With DD-PBE0 on HSE06 geometries, we obtain for a defect pair of a nitrogen-for-oxygen substitution and a silicon-for-hafnium substitution in m-HfO2 (charge +2, spin 1/2, on the O site with 3 Hf at a mean 2.08 Å, about C1 symmetry, nucleus: Hf with 7 O at 2.03 to 2.28 Å, 4.37 Å from the atom with the most spin) an atomic spin population (Voronoi partitioning) of 0.003 electrons.
Calculations on the reaction Ru(CH2CHCHCH2)(PhEt)(g) + 16 CH3CH(CH3)OH(g) → Ru(s) + 16 CH3C(CH3)O(g) + 12 CH4(g) (PhEt: ethylbenzene) with optB88-vdW//rev-vdW-DF2 (remark: this method missed its lab check, putting depositions too far uphill) yield a ΔE_rxn (electronic) of -1.97 eV, a Gibbs free energy change at 200 °C for gaseous reactants and products each at 1 bar of -12.57 eV, a Gibbs free energy change at 300 °C for gaseous reactants and products each at 1 bar of -14.44 eV and a Gibbs free energy change at 400 °C for gaseous reactants and products each at 1 bar of -16.31 eV.
Calculations on gaseous GaH3(C2H4) (name: (ethylene)trihydridogallium) with ωB97M-V//ωB97X-D3(BJ) yield an E(cation, rearranged minimum) − E(cation, neutral geometry) of -2.60 eV.
Calculations on the fourth transition state in the aqueous cleavage of the B-N bond of B(NH2)(OH)-NHB(NH2)2 (a cluster model of boron nitride) by HF2⁻ (3 further explicit waters, etchant at 1 mol/L, associative path; at this point: B-N breaks) with B3LYP-D4/C-PCM yield a B-N bond distance (bond to the leaving group) of 2.263 Å and an imaginary frequency magnitude of 186 cm-1.
Calculations on W in Im-3m ((111) top surface, current in that plane and perpendicular to [10-1], single crystal with fully diffuse surfaces) with r²SCAN + a Boltzmann size-effect model yield a ρ_film (5 nm, 295 K) of 14.0 μΩ-cm, a ρ_film (10 nm, 295 K) of 9.50 μΩ-cm and a ρ_film (20 nm, 295 K) of 7.12 μΩ-cm.
With r2SCAN meta-GGA, we obtain for an O atom (neighbours Zn at 1.93 Å (which has 4 O), Zn at 2.11 Å (4 O), In at 2.18 Å (5 O), In at 2.33 Å (5 O); 2.49 Å from the defect) at an O vacancy (charge +2; the missing O was bonded to 1 In and 3 Zn; nearest metals Zn at 2.2 Å, In at 2.3 Å, Zn at 2.5 Å, Zn at 2.5 Å and Zn at 3.4 Å) in a-InGaZnO (In:Ga:Zn = 3:1:2) (remark: not checked against measurements; a learned potential made the glass; without the cell's charged background, about 0.2 eV higher per unit of positive charge; with the core hole its sign may differ) an initial-state contribution to the O 1s binding energy shift from the average over O atoms in the defect-free film of 0.51 eV and an initial-state O 1s core-level shift (CLS) from the same atom's binding energy in the pristine structure of 0.82 eV.
With PBEsol ΔSCF on r²SCAN+rVV10 geometries, we obtain for a surface Al atom (bonded to 3 O, and to Cl of the adsorbate; 0.2 Å below the adsorbate-free surface's top heavy atom) beside intact adsorbed HfCl4 on bare a-Al2O3 (at a coverage of 0.90/nm²) (remark: its lab check passed, but had no case like this; one small patch, and a learned potential made the glass; at best metastable, as a reacted form is lower) a XPS chemical shift of Al 2p3/2 from the substrate component of 0.07 eV.
With HSE06 hybrid DFT, we obtain for a defect pair of a vacant tin site and hydrogen at an interstitial site in tetragonal rutile O2Sn (most favourable atomic arrangement for each defect charge) (remark: not checked against measurements) a V_rel (q = -2, EF = VBM) of 7.3 Å3 and an Ω_rel for q = -2 with EF at the conduction-band minimum of -10.3 Å3.
With DFT (PBEsol), we obtain for Pt on Cu's site at the 1/2⟨110⟩ 60° dislocation in Cu in Fm-3m (Burgers vector 1/2⟨110⟩, line along ⟨110⟩, glide plane (111), one defect per 7.6 Å of line) (remark: the same calculation in r2SCAN missed its lab check) an Eb to the dislocation, positive if attractive of 0.15 eV.
With harmonic transition-state theory on optB88-vdW//rev-vdW-DF2, we obtain for SiBr2Cl* → SiBrCl* + Br* on the Si-terminated C54-TiSi2(111) surface (remark: the same calculation in rev-vdW-DF2 missed its lab check on barriers) a log10 of the forward rate coefficient in s⁻¹ at 200 °C of 11.1, a log10 of the forward rate coefficient in s⁻¹ at 300 °C of 11.4, a log10 of the forward rate coefficient in s⁻¹ at 400 °C of 11.5 and a base-10 logarithm of the per-site reverse rate constant in s⁻¹ at 300 °C and unit coverages of 11.0.
Calculations on an H atom (neighbours Zn at 1.68 Å (which has 3 O), Ga at 1.71 Å (4 O); nearest O at 2.50 and 2.58 Å) at interstitial H (charge -1; as H on metal; nearest metals Zn at 1.7 Å, Ga at 1.7 Å, Zn at 2.7 Å, Ga at 3.2 Å and Ga at 3.2 Å) in a-InGaZnO4 with LAK on r²SCAN geometries (remark: such values missed their lab check, which had only other elements; a learned potential made the glass; usually not the lowest form at this charge) yield a C_Q (e²qQ/h) of ²H of 0.085 MHz and a quadrupolar asymmetry of 0.15.
With transition-state theory on r²SCAN+rVV10, we obtain for the reaction Ru(EtCp)2 → C14H17Ru* + H* (by C-H scission, and then H2O leaves to the gas; Ru(EtCp)2 = bis(ethylcyclopentadienyl)ruthenium) at a full inhibitor layer of (dimethylamino)trimethylsilane (bound by SiMe3(NMe2) + H* → SiC3H9* + C2H7N; 2.8 per nm²) on Cu2O(100) with bridging OH at an areal density of 5.6/nm², standing in for copper's native oxide (1.43 nm² supercell, gas pressure 10 Pa) (remark: not checked against measurements; a higher saddle may lie on the way; a surface atom is drawn up, over an unknown barrier; an unconfirmed saddle; with estimated vibrations) a log10 of the net rate per site in s⁻¹ at 150 °C, ignoring competing reactions of -32.9, a log10 of the net rate per site in s⁻¹ at 250 °C, ignoring competing reactions of -26.2 and a log10 of the net rate per site in s⁻¹ at 350 °C, ignoring competing reactions of -21.5.